Computed values

Mn3Rb2Te4 in C222, No. 21 by r2SCAN+rVV10 → mass per unit volume 4.79 g/cm3, atomisation energy per atom 3.36 eV per atom